DFT results

Compound & Symmetry & Case & Functional & Remark & Result \\
\hline
zirconia & Ccce, no. 68 & Nb on the Zr site, +2% biaxial strain in the (110) plane, 1/8 doping & DFT (PBEsol) & - & substitution energy E_sub 3.40 eV \\
Se & P3121 & neutral Se interstitial, 27-atom cell, from the pure elements & PBE+D3(BJ) & doubtful: it includes the strain energy of another functional's geometry & E_form 2.38 eV \\